When an adlayer of NH3 on Si-terminated IrSi(011) (axes b < a < c) (1.57 nm² cell) is calculated with harmonic free energies on optB88-vdW//rev-vdW-DF2 (remark: not checked against measurements; rough, and ignores reactions), the equilibrium adsorbate coverage at 200 °C, p(NH<sub>3</sub>) = 10 Pa is 0.6 per nm², the equilibrium adsorbate coverage at 300 °C, p(NH<sub>3</sub>) = 10 Pa is 0.0 per nm² and the equilibrium adsorbate coverage at 400 °C, p(NH<sub>3</sub>) = 10 Pa is 0.0 per nm².

We ran HSE06 on r2SCAN geometries on an In atom (bonded to 6 O; 3.69 Å from the defect) at an O vacancy holding two H (charge +2; as one H on metal and a hydroxyl; the missing O was bonded to 1 In, 1 Ga and 2 Zn; nearest metals Ga at 1.8 Å, Zn at 2.1 Å, In at 2.3 Å, Zn at 2.5 Å and Zn at 3.3 Å) in amorphous InGaZnO<sub>4</sub> quenched at 270 K/ps (remark: such values missed their lab check, which had only other elements; a learned potential made the glass) and found that its ¹¹⁵In NQCC (C_Q) is 180 MHz.

When strontium-doped R3m InGaZnO<sub>4</sub> with a dopant concentration of 3.1×10²¹ cm⁻³ (25% of the zinc sites) (host crystal with unmixed Ga and Zn layers at its undoped r2SCAN lattice constants, regularly spaced neutral dopants, without spin-orbit effects) is calculated with LAK on r2SCAN geometries (remark: not checked against measurements), the VBM shift upon doping, with host-core alignment is -0.275 eV, the unfolded weight at the valence band edge E<sub>v</sub> is 73 %, the proportion of the VBM wavefunction residing on Sr is 1.9 %, the host-core-aligned shift of the conduction band minimum (CBM) with doping is 0.165 eV, the spectral weight P<sub>Km</sub>(k) of the conduction band edge state is 90 % and the atom-projected weight of Sr at the conduction band edge E<sub>C</sub> is 1.2 %.

We ran optB88-vdW//r2SCAN+rVV10 on the reaction Ru(tmm)(CO)3 → Ru(tmm)(CO)2* + CO* (Ru(tmm)(CO)3 = tricarbonyl(trimethylenemethane)ruthenium) at a full inhibitor layer of (dimethylamino)trimethylsilane (bound by SiMe3(NMe2) → SiC5H14N* + ½ H2; 2.0 per nm²), less one molecule per cell, on pristine Co(0001) (1.47 nm² supercell) (remark: not checked against measurements) and found that its reaction energy from the separated reactants to the adsorbed products is -3.15 eV.

When RuCp2 adsorbed on bare α-quartz SiO2(0001), closed by siloxane bridges (molecular adsorption, coverage 0.70 nm⁻²) is calculated with HSE06-D3//r2SCAN+rVV10 (remark: not checked against measurements), the adsorption energy E<sub>ads</sub> (negative = exothermic) is -0.57 eV.

When gaseous SiCl3(NHtBu) (name: (tert-butylamino)trichlorosilane) is calculated with binary-encounter-Bethe (BEB) theory on Hartree-Fock orbitals with an ωB97M-V threshold (remark: not checked against measurements), the electron-impact TICS at 10 eV is 0.0674 Å², the electron-impact TICS at 12 eV is 0.331 Å², the electron-impact TICS at 15 eV is 1.99 Å², the electron-impact TICS at 20 eV is 7.28 Å², the electron-impact TICS at 30 eV is 15.2 Å² and the electron-impact TICS at 50 eV is 22.0 Å².

We ran hybrid DFT (HSE06) on complex of Mn_W and a nearby H adatom in unsupported monolayer 2H-WSe<sub>2</sub> (remark: the same atoms are lower as another defect; a hybrid suits the metal reservoir poorly; not checked against measurements) and found that its formation energy when neutral (from α-Mn, H2 gas and bcc W) is 2.39 eV.

We ran r2SCAN+rVV10 on initially bare Ni(100), after adsorbing 4.2 H per nm² (0.96 nm² cell) (remark: a rebuilt layer, which a real surface needn't reach; this method missed its lab check on level shifts) and found that its surface work function is 4.89 eV and its Φ(modified) − Φ(unmodified) is -0.17 eV.

We ran r2SCAN+rVV10 on SrTiO<sub>3</sub> perovskite (1 Al replacing Ti, 1 H interstitial, 8-f.u. cell) (lowest-energy configuration found, zero stress, space group P1) (remark: not checked against measurements) and found that its maximum deviation of oxygen from its ideal crystallographic position is 0.30 Å, its average distance from H to its bonded neighbors is 0.969 Å, its shortest H–ligand distance is 0.969 Å and its CN_eff(H) is 1.

We ran ωB97M-V//ωB97X-D3(BJ) on the gas-phase reaction Ni(CH<sub>2</sub>CHCH<sub>2</sub>)<sub>2</sub> + N<sub>2</sub>H<sub>4</sub> → Ni(CH<sub>2</sub>CHCH<sub>2</sub>)(NH<sub>2</sub>NH) + CH<sub>3</sub>CHCH<sub>2</sub> (remark: this method missed its lab check on transition metals' reaction enthalpies) and found that its ΔH of reaction at 298 K is 11.5 kJ/mol, its Gibbs free energy change for the reaction at 100 °C and 1 bar is 3.2 kJ/mol, its Gibbs free energy change for the reaction at 200 °C and 1 bar is 0.9 kJ/mol, its Gibbs free energy change for the reaction at 300 °C and 1 bar is -1.3 kJ/mol and its Gibbs free energy change for the reaction at 400 °C and 1 bar is -3.6 kJ/mol.

When a surface Ga atom (bonded to 3 As, and to O of the adsorbate; 0.5 Å below the adsorbate-free surface's top heavy atom; one of 2 alike) beside intact adsorbed MoO2Cl2 on bare GaAs(110) (coverage 0.74 per nm²) is calculated with r2SCAN ΔSCF on r2SCAN+rVV10 geometries (remark: its lab check passed, but had no case like this; its calibration, in a metal, may not carry over), the Ga 2p3/2 binding energy (referenced to the vacuum level of the adsorbate-free surface, calibrated to one measured line) is 1121.93 eV.

We ran PBEsol on r2SCAN+rVV10 geometries on a freestanding (111)-oriented monoclinic HfO<sub>2</sub> (P21/c) thin film with a thickness of 5 cation layers (2 O per face in a 49 Å² surface unit cell, each replaced with 2 F) (remark: not checked against measurements) and found that its surface energy (mean of both faces, relative to the crystal and free HF and H2O at 0 K) is 0.10 J/m2, its E<sub>rel</sub> w.r.t. bulk monoclinic P21/c, HF(g) and H<sub>2</sub>O(g) at 0 K is 30.8 meV per cation, its total-energy change per oxygen atom of the bare film replaced by 2 F, with uptake of HF and release of H<sub>2</sub>O (exothermic if negative) is -1.971 eV and its vacuum-level difference ΔE<sub>vac</sub> between the two sides (absolute value) is 0.00 eV.

We ran HISS on missing O atom near the interface of amorphous HfO<sub>2</sub> with amorphous InGa<sub>3</sub>Zn<sub>2</sub>O<sub>8</sub> (mixed Ga/Zn coordination (2 Ga, 1 Zn), 5.0 Å inside a-InGa<sub>3</sub>Zn<sub>2</sub>O<sub>8</sub> from interface 1) (remark: one site in one model; one charge is only metastable; includes a wider rearrangement of the stack; a lower structure may be missing; the same calculation in HSE06 missed its lab check) and found that its thermodynamic charge-state transition energy (+2/+1) measured from the valence band top of amorphous InGa<sub>3</sub>Zn<sub>2</sub>O<sub>8</sub> is 5.27 eV.

When decomposition of adsorbed CF<sub>3</sub>C(O)<sub>2</sub>CHC(CF<sub>3</sub>)O to adsorbed CHC(CF<sub>3</sub>)O and adsorbed CF<sub>3</sub>C(O)O on the Ir(211) surface is calculated with optB88-vdW//rev-vdW-DF2 (remark: not checked against measurements), the surface reaction energy ΔE, each adsorbate in its own cell is -1.33 eV.

We ran rev-vdW-DF2//r2SCAN+rVV10 on the reaction AlH* + F* + SiH4(g) → AlH2* + SiH3F(g) at a top Al atom (originally bonded to 3 F and 3 O) on fluorinated α-Al<sub>2</sub>O<sub>3</sub>(0001) with 10.2 F/nm² (after surface restructuring, in a cell of 1.37 nm²) (remark: not checked against measurements; a state may be metastable; the starting site has a lower form; the surface has many rebuilt forms, and lower ones may exist) and found that its reaction energy of ligand uptake is 1.40 eV.

We ran r2SCAN+rVV10 on a free-standing ZrO<sub>2</sub> slab (parent phase: polar orthorhombic Pca21, orientation: (111), cation layers: 5) (P ∥ c, 2 × (O → NH) per face, 46 Å² cell) (remark: not checked against measurements) and found that its average M–O_4c bond length on the positive polar face is 2.20 Å and its average Bader charge of 4-fold coordinated O on the positive polar surface is -1.35 e.